1. TaHf3N2 (112) surface (Cmcm, No. 63): r2SCAN meta-GGA surface energy σ 2.5 J/m2
2. Al6CuLa (100) surface (P4/mmm, No. 123): r2SCAN meta-GGA surface energy σ 1.1 J/m2
3. Cd7CaO8 (10-12) surface (P-6m2, No. 187): r2SCAN meta-GGA surface energy σ 1.0 J/m2
4. ScSbTe (Pnma), (102) surface: r2SCAN meta-GGA surface energy σ 0.5 J/m2